* Zr2Pd2GaSb (space group I-42d): r²SCAN with spin–orbit coupling valence-band spin splitting 0.00 meV, magnitude of the conduction-band spin splitting 0.00 meV, conduction-band spin-splitting coefficient α 0.14 eV Å
* NaV3O6(SO4)2 (space group R32): r²SCAN with spin–orbit coupling valence-band spin splitting 0.00 meV, magnitude of the conduction-band spin splitting 1 meV
* CsKGeSe2S (space group C2/m): r²SCAN with spin–orbit coupling valence-band spin splitting 0.00 meV, VB spin-splitting coefficient α 0.00 eV Å, magnitude of the conduction-band spin splitting 0.00 meV, conduction-band spin-splitting coefficient α 0.00 eV Å
* SrSiTeO6 (space group P-31c): r²SCAN with spin–orbit coupling valence-band spin splitting 0.00 meV, VB spin-splitting coefficient α 0.00 eV Å, magnitude of the conduction-band spin splitting 0.00 meV, conduction-band spin-splitting coefficient α 0.00 eV Å
* C22H30CdCl2N10O6S2 (space group P-1): r²SCAN with spin–orbit coupling valence-band spin splitting 0.00 meV, VB spin-splitting coefficient α 0.00 eV Å, magnitude of the conduction-band spin splitting 0.00 meV, conduction-band spin-splitting coefficient α 0.00 eV Å
* SrSnSeS (space group Pmm2): r²SCAN with spin–orbit coupling valence-band spin splitting 19 meV, magnitude of the conduction-band spin splitting 160 meV
* C2H6ONCl (space group P21/m): r²SCAN with spin–orbit coupling valence-band spin splitting 0.00 meV, VB spin-splitting coefficient α 0.00 eV Å, magnitude of the conduction-band spin splitting 0.00 meV, conduction-band spin-splitting coefficient α 0.00 eV Å
* Zn2(SeO3)F2 (space group Pnma): r²SCAN with spin–orbit coupling valence-band spin splitting 0.00 meV, VB spin-splitting coefficient α 0.00 eV Å, magnitude of the conduction-band spin splitting 0.00 meV, conduction-band spin-splitting coefficient α 0.00 eV Å
* BaGa2Te4 (space group Cccm): r²SCAN with spin–orbit coupling valence-band spin splitting 0.00 meV, VB spin-splitting coefficient α 0.00 eV Å, magnitude of the conduction-band spin splitting 0.00 meV, conduction-band spin-splitting coefficient α 0.00 eV Å
* C11H12F3NO2 (space group P21): r²SCAN with spin–orbit coupling valence-band spin splitting 0.00 meV, magnitude of the conduction-band spin splitting 0.00 meV
* Cu2BrCl (space group I-42d): r²SCAN with spin–orbit coupling valence-band spin splitting 0.00 meV, magnitude of the conduction-band spin splitting 0.00 meV
* Rb2KAlP2 (space group Ibam): r²SCAN with spin–orbit coupling valence-band spin splitting 0.00 meV, VB spin-splitting coefficient α 0.00 eV Å, magnitude of the conduction-band spin splitting 0.00 meV, conduction-band spin-splitting coefficient α 0.00 eV Å
* RbVH2Cl8 (space group P-1): r²SCAN with spin–orbit coupling valence-band spin splitting 0.00 meV, VB spin-splitting coefficient α 0.00 eV Å, magnitude of the conduction-band spin splitting 0.00 meV, conduction-band spin-splitting coefficient α 0.00 eV Å
* NaHg2IO6 (space group R-3): r²SCAN with spin–orbit coupling valence-band spin splitting 0.00 meV, VB spin-splitting coefficient α 0.00 eV Å, magnitude of the conduction-band spin splitting 0.00 meV, conduction-band spin-splitting coefficient α 0.00 eV Å
* BaTi2F10 (space group C2/c): r²SCAN with spin–orbit coupling valence-band spin splitting 0.00 meV, VB spin-splitting coefficient α 0.00 eV Å, magnitude of the conduction-band spin splitting 0.00 meV, conduction-band spin-splitting coefficient α 0.00 eV Å
* MgGa2O4 (magnesium gallate) (space group Cm): r²SCAN with spin–orbit coupling valence-band spin splitting 0.00 meV, magnitude of the conduction-band spin splitting 0.00 meV
* Ca11Al14O32 (space group C2): r²SCAN with spin–orbit coupling valence-band spin splitting 0.00 meV, magnitude of the conduction-band spin splitting 0.00 meV
* RbK3Cd2Sn2 (space group Pm): r²SCAN with spin–orbit coupling valence-band spin splitting 0.00 meV, magnitude of the conduction-band spin splitting 8 meV, conduction-band spin-splitting coefficient α 0.09 eV Å
* La2O2(O2) (space group Immm): r²SCAN with spin–orbit coupling valence-band spin splitting 0.00 meV, VB spin-splitting coefficient α 0.00 eV Å, magnitude of the conduction-band spin splitting 0.00 meV, conduction-band spin-splitting coefficient α 0.00 eV Å
* C9H9Cl2N3O3S (space group P-1): r²SCAN with spin–orbit coupling valence-band spin splitting 0.00 meV, VB spin-splitting coefficient α 0.00 eV Å, magnitude of the conduction-band spin splitting 0.00 meV, conduction-band spin-splitting coefficient α 0.00 eV Å
* C10H7ClN4 (space group P-1): r²SCAN with spin–orbit coupling valence-band spin splitting 0.00 meV, VB spin-splitting coefficient α 0.00 eV Å, magnitude of the conduction-band spin splitting 0.00 meV, conduction-band spin-splitting coefficient α 0.00 eV Å
* Tl2S (space group P31m): r²SCAN with spin–orbit coupling valence-band spin splitting 9 meV, magnitude of the conduction-band spin splitting 11 meV
* Cs5SbS4F2 (space group Amm2): r²SCAN with spin–orbit coupling valence-band spin splitting 3 meV, magnitude of the conduction-band spin splitting 0.00 meV
* CsTl2Sb2Cl9 (space group P-3m1): r²SCAN with spin–orbit coupling valence-band spin splitting 0.00 meV, VB spin-splitting coefficient α 0.00 eV Å, magnitude of the conduction-band spin splitting 0.00 meV, conduction-band spin-splitting coefficient α 0.00 eV Å